First-principles data

Within WC, Ga substituting for Sn (next to 2 Ge and 2 Si) in Sn2Ge5Si9 (P1) (1 in 4) is found to have a computed gap between filled and empty levels of 0.000 eV.
Within r2SCAN, an O dopant on a F site (next to 2 Cd) in Rb2MgCdF6 (P4/mmm) (on 1 of 18 sublattice sites) is found to have a computed gap between filled and empty levels of 1.456 eV.
Within HSE06, a Br dopant on a Po site in HgAl2Po4 (I-4) (on 1 of 20 sublattice sites) is found to have a computed gap between filled and empty levels of 0.000 eV.
Si substituting for Ga (site 2 of 5) in In2Ga5As2Sb5 (P1) (1 in 10) was studied in HSE06, where its computed gap between filled and empty levels equals 0.000 eV.
Y3In3ZrTe8 (R-3m) was studied in HISS, where its computed gap between filled and empty levels equals 0.083 eV.
A neutral In antisite on the As site in In3PAsSb (P-4m2) (periodic cell with 24 atoms) was studied in HSE06 (remark: doubtful: the moment doesn't fit the electron count, so bands are partly filled on this k-mesh), where its computed gap between filled and empty levels equals 0.000 eV, its net spin moment of the cell equals 1 μB and its largest spin moment on one atom equals 0.183 μB.
Within HSE06, an Ag dopant on an Au site in AuTlS2 (P4/mbm) (on 1 of 8 sublattice sites) is found to have a computed gap between filled and empty levels of 0.154 eV.
Within PBEsol, a Pb dopant on a Ga site (6-fold site) in KGa3 (F222) (on 1 of 18 sublattice sites) is found to have a computed gap between filled and empty levels of 0.000 eV.
A neutral Y-on-Zn antisite in YInZnS3 (Cmcm) (36-atom cell) was studied in HSE06, where its computed gap between filled and empty levels equals 0.703 eV and its largest spin moment on one atom equals 0.127 μB.
A Si dopant on an In site (next to 3 P and 1 Sb) in In2Al4P3Sb3 (P3m1) (on 1 of 8 sublattice sites) was studied in HSE06, where its computed gap between filled and empty levels equals 0.000 eV.
Within rVV10, a S dopant on a Se site (6-fold site) in rhombohedral bismuth triselenide (on 1 of 21 sublattice sites) is found to have a computed gap between filled and empty levels of 0.123 eV.
A neutral O vacancy (1-fold site) in TlAlMo2O8 (P-3m1) (36-atom cell) was studied in evGW0@r²SCAN, where its computed gap between filled and empty levels equals 4.189 eV.
Within HSE06, Se substituting for P (site 1 of 3) in Ga6NP3As2 (P1) (1 in 6) is found to have a computed gap between filled and empty levels of 0.000 eV.
Within HSE06, a neutral missing As atom (next to 2 Nb and 4 Ta) in ordered Ta0.5Nb0.5As (Imm2) (36-atom supercell at -2.4% (001) epitaxial strain, {001} in tetragonal indexing) is found to have a computed gap between filled and empty levels of 0.000 eV.
Within HSE12s, a Pb dopant on an Ir site in a sheet of IrSF (on 1 of 12 sublattice sites) (remark: doubtful: differences from other cells or methods may come from unequal k-meshes, smearings or other settings) is found to have a computed gap between filled and empty levels of 0.253 eV.
Within r²SCAN0, a neutral H interstitial defect in MgZn6Se7 (R3m) (periodic cell with 42 atoms) is found to have a computed gap between filled and empty levels of 0.000 eV.
Within PBEsol, a Ge dopant on an In site (site 3 of 4) in ordered InTe0.25S0.75 (Pm) (doped with 25% germanium) (remark: doubtful: it relaxed to a cell whose proportions differ from the given one's by over 8%) is found to have a computed gap between filled and empty levels of 0.000 eV.
A neutral missing Bi atom in BaMgBiH (P3m1) (periodic cell with 32 atoms) was studied in HSE06, where its computed gap between filled and empty levels equals 0.000 eV.
Within HISS, a neutral missing As atom in Na3AlAs2 (Ibam) (periodic cell with 48 atoms) is found to have a computed gap between filled and empty levels of 0.732 eV, a net spin moment of the cell of 1 μB and a largest spin moment on one atom of 0.059 μB.
Within rVV10, a neutral missing In atom (site 1 of 5) in In5Ga3Se4S4 (P3m1) (periodic cell with 48 atoms) is found to have a computed gap between filled and empty levels of 0.000 eV.
A neutral P vacancy (site 2 of 6) in Ga4P3As (Pm) (32-atom cell) was studied in r2SCAN, where its computed gap between filled and empty levels equals 0.000 eV.
An In dopant on a Zn site in a sheet of SnZnS2 (on 1 of 8 sublattice sites) was studied in HSE12, where its computed gap between filled and empty levels equals 1.051 eV, its net spin moment of the cell equals 1 μB and its largest spin moment on one atom equals 0.147 μB.
Bi substituting for S (site 8 of 8) in MgZn3S4 (P3m1) (12.5% Bi) was studied in HSE06, where its computed gap between filled and empty levels equals 0.000 eV.
A Si dopant on a Ga site (next to 1 As and 3 Sb) in ordered GaAs0.5Sb0.5 (Pmn21) (on 1 of 16 sublattice sites) was studied in LDA, where its computed gap between filled and empty levels equals 0.000 eV.